DFT results

ωB97X-D3(BJ) run on gas-phase protolysis Ir(EtCp)(CO)2 + N2H4 → Ir(NH2NH)(CO)2 + EtCpH, EtCpH: 1-ethylcyclopentadiene finished: internuclear separation of the reacting Ir–C bond in the first reactant = 2.23 Å, Mayer bond order of the first reactant's reacting iridium–carbon bond = 1.79, Hirshfeld partial charge on the Ir atom of the first reactant = 0.04 e, H–N interatomic distance for the bond undergoing reaction in the second reactant = 1.02 Å, Mayer bond order of the second reactant's reacting hydrogen–nitrogen bond = 0.99